derived from HSE06, and from a hydrogen-like model (on r²SCAN+rVV10's band mass), and from the study of a defect (r²SCAN+rVV10, against HSE06's band edges) run on monoclinic InAlN2 (Cm, no. 8), Zr substituting for Al finished: E_form of ionized Zr at the CBM = 1.33 eV
derived from HSE06, and from a hydrogen-like model (on r²SCAN+rVV10's band mass), and from the study of a defect (r²SCAN+rVV10, against HSE06's band edges) run on monoclinic CdAl2SnN4 (Pc, no. 7), Zr substituting for Al finished: E_form of ionized Zr at the CBM = 1.45 eV